Simulation summary

* W2C (P-31m), Fe on C's site, the lowest of the inequivalent sites, rich limits set by the pure elements or spontaneous vacancies, ignoring other compounds: optB86b-vdW on r2SCAN geometries (remark: not checked against measurements) solution energy of Fe under W-rich conditions, relative to bulk Fe 3.19 eV, solution energy of Fe under C-rich conditions, relative to bulk Fe 3.34 eV
* titanium interstitial in amorphous Al<sub>2</sub>O<sub>3</sub>, q = +4, E<sub>F</sub> = E<sub>g</sub>/2 above the VBM, average of the lowest-energy sites of all cells: PBEsol on r2SCAN geometries (remark: not checked against measurements; a learned potential made the glass) solution energy relative to bulk Ti -0.81 eV, insertion energy relative to an isolated Ti atom -6.64 eV
* V<sub>2</sub>N (P-31m), Be substituting for N, most stable of the symmetry-inequivalent sites: PBEsol on r2SCAN geometries (remark: not checked against measurements) Be impurity formation energy, referenced to bulk Be and N<sub>2</sub> 5.00 eV
* RhSi (Pnma), C interstitial defect, stablest configuration, C reservoir: diamond: r2SCAN+rVV10 on rescaled r2SCAN geometries (remark: not checked against measurements) E<sub>sol</sub> (no ZPE) 3.28 eV
* HfB<sub>2</sub> (P6/mmm), N bound to the Hf vacancy, relative to the defect-free crystal, N adjacent to 2 B, NH<sub>3</sub> as N source and H<sub>2</sub> as by-product, pure Hf as reservoir for the removed Hf: PBEsol on rescaled r2SCAN geometries (remark: not checked against measurements) E<sub>sol</sub> (no ZPE) 8.67 eV, impurity solution energy after r2SCAN zero-point correction 8.25 eV
* WN (Pm-3m), Be substituting for N, chemical potentials bounded by the elemental phases or spontaneous vacancy formation, competing compounds not considered: PBEsol on r2SCAN geometries (remark: not checked against measurements) solution energy of Be under W-rich conditions, relative to bulk Be 0.90 eV, solution energy of Be under N-rich conditions, relative to bulk Be 1.99 eV
* Nb<sub>4</sub>N<sub>3</sub> (I4/mmm), Zn interstitial defect: DFT-r2SCAN (remark: not checked against measurements) solution energy of Zn relative to bulk Zn 3.75 eV
* TaN (P-6m2), Rh on Ta's site, rich limits set by the pure elements or spontaneous vacancies, ignoring other compounds: PBEsol on r2SCAN geometries (remark: not checked against measurements) solution energy of Rh under Ta-rich conditions, relative to bulk Rh 3.63 eV, solution energy of Rh under N-rich conditions, relative to bulk Rh 0.97 eV
* NiSi (Pnma), Sb substituting for Ni, chemical potentials bounded by the elemental phases or spontaneous vacancy formation, competing compounds not considered: RPBE on r2SCAN geometries (remark: not checked against measurements) solution energy of Sb under Ni-rich conditions, relative to bulk Sb 4.78 eV, solution energy of Sb under Si-rich conditions, relative to bulk Sb 3.85 eV
* Ti<sub>3</sub>SiC<sub>2</sub> (P6<sub>3</sub>/mmc), Mo interstitial defect: DFT-r2SCAN (remark: not checked against measurements) solution energy of Mo relative to bulk Mo 2.09 eV
* RhAl (Pm-3m), Sb substituting for Rh: optB86b-vdW on r2SCAN geometries (remark: not checked against measurements; may not be converged with the cell's size) heat of solution of antimony (references: bulk Sb and bulk Rh) 5.26 eV
* OsAl (Pm-3m), Cd substituting for Al: RPBE on r2SCAN geometries (remark: not checked against measurements) heat of solution of cadmium (references: bulk Cd and bulk Al) 3.39 eV
* Ti<sub>2</sub>AlN (P6<sub>3</sub>/mmc), Zn substituting for Ti: PBEsol on r2SCAN geometries (remark: not checked against measurements) heat of solution of zinc (references: bulk Zn and bulk Ti) 3.02 eV
* NbC (Fm-3m), Ir substituting for Nb: PBEsol on r2SCAN geometries (remark: not checked against measurements; the ideal crystal is unstable in this method) heat of solution of iridium (references: bulk Ir and bulk Nb) 4.15 eV
* ruthenium interstitial in amorphous La<sub>2</sub>O<sub>3</sub>, q = +4, E<sub>F</sub> = E<sub>g</sub>/2 above the VBM, average of the lowest-energy sites of all cells: HSE06 on r2SCAN geometries (remark: not checked against measurements; a learned potential made the glass; the glass settled further in some cells) insertion energy relative to an isolated Ru atom -4.20 eV
* Pd<sub>2</sub>Si (P-62m), W substituting for Si, most stable of the symmetry-inequivalent sites: PBEsol on r2SCAN geometries (remark: not checked against measurements) heat of solution of tungsten (references: bulk W and bulk Si) 3.79 eV
* TiC (Fm-3m), Cd on C's site, rich limits set by the pure elements or spontaneous vacancies, ignoring other compounds: optB86b-vdW on r2SCAN geometries (remark: not checked against measurements) solution energy of Cd under Ti-rich conditions, relative to bulk Cd 4.65 eV, solution energy of Cd under C-rich conditions, relative to bulk Cd 5.51 eV
* TiB<sub>2</sub> (P6/mmm), Zr substituting for Ti, chemical potentials bounded by the elemental phases or spontaneous vacancy formation, competing compounds not considered: PBEsol on r2SCAN geometries (remark: not checked against measurements; may not be converged with the cell's size) solution energy of Zr under Ti-rich conditions, relative to bulk Zr 0.71 eV, solution energy of Zr under B-rich conditions, relative to bulk Zr -2.68 eV
* gold interstitial in amorphous HfSiO<sub>4</sub>, q = -1, E<sub>F</sub> = E<sub>g</sub>/2 above the VBM, average of the lowest-energy sites of all cells: r2SCAN+rVV10 on r2SCAN geometries (remark: not checked against measurements; a learned potential made the glass) solution energy relative to bulk Au 2.01 eV, insertion energy relative to an isolated Au atom -1.81 eV
* TiAlN<sub>2</sub> (I4<sub>1</sub>/amd), Br interstitial defect, lowest-energy site, Br referenced to HBr with H<sub>2</sub> as by-product: PBEsol on rescaled r2SCAN geometries (remark: not checked against measurements; the small cell strains the interstitial, raising its energy) E<sub>sol</sub> (no ZPE) 9.86 eV, impurity solution energy after r2SCAN zero-point correction 9.88 eV
* NiSi<sub>2</sub> (Fm-3m), Ge substituting for Ni, chemical potentials bounded by the elemental phases or spontaneous vacancy formation, competing compounds not considered: RPBE on r2SCAN geometries (remark: not checked against measurements) solution energy of Ge under Ni-rich conditions, relative to bulk Ge 3.60 eV, solution energy of Ge under Si-rich conditions, relative to bulk Ge 2.66 eV